Hf3W3Si2C4 (P3m1), in the unit cell of Hf3W3Al2C4 by SCAN => density of states within about 0.4 eV of the Fermi level 0.444 states/eV per atom
Pt3NiGe2Si2 (Pm) by revPBE => density of states within about 0.4 eV of the Fermi level 0.310 states/eV per atom
Ti5SnN6 (C2/m) by DFT (PBE) => density of states within about 0.4 eV of the Fermi level 0.462 states/eV per atom, shear modulus (Hill average) 149.2 GPa, Young's modulus (Hill average) 368.5 GPa
Co3NiSi8 (I4/mmm), (001) plane strained biaxially by +1.5% by DFT (PBE) => density of states within about 0.4 eV of the Fermi level 0.268 states/eV per atom, energy relative to the unstrained cell 3.563 meV/atom, mean in-plane stress, positive in tension 3.004 GPa
TaNb3O8 (Cmmm) by DFT (PBEsol) => density of states within about 0.4 eV of the Fermi level 0.474 states/eV per atom
In2Ga (Fmmm), Fmm2 order by DFT (PBEsol) => density of states within about 0.4 eV of the Fermi level 0.426 states/eV per atom, energy relative to the Fmmm order 0.012 meV/atom
Nb7Co6 (R-3m), (0001) plane strained biaxially by +3% by DFT (PBE) => density of states within about 0.4 eV of the Fermi level 1.137 states/eV per atom, energy relative to the unstrained cell 26.16 meV/atom, mean in-plane stress, positive in tension 9.780 GPa
C14 TiMn2, (0001) plane strained biaxially by +1% by DFT (PBE) => density of states within about 0.4 eV of the Fermi level 1.360 states/eV per atom, energy relative to the unstrained cell 2.657 meV/atom, mean in-plane stress, positive in tension 3.365 GPa